Calculated properties

Ni5Re (space group No. 189) / r²SCAN / density of states within about 0.2 eV of the Fermi level 1.249 states/eV per atom
Pd2Ca2Si (space group No. 71) / r²SCAN / formation energy -0.8 eV/atom
ZnAl2HfO6 (space group R3) / r²SCAN / theoretical band gap 4.9 eV
NiCu2Al (space group P4/mmm) / LAK / volume 12 Å³/atom
SrAg2SiSe4 (space group I-42m) / N12-SX / theoretical smallest direct gap 1.746 eV
Zn5CdS4Se2 (space group No. 156), [11-20], [1-100] shear strain component = +1.12% / r²SCAN / energy relative to the unstrained cell 0.241 meV/atom / shear stress 0.322 GPa
Ru2HfZr (space group No. 123) / optB88-vdW / volume 17 Å³/atom
CuAgLi (space group No. 156), keeping the PdAgCu lattice / HSE / density of states within about 0.2 eV of the Fermi level 0.246 states/eV per atom / mean Fermi velocity 12.23 10⁵ m/s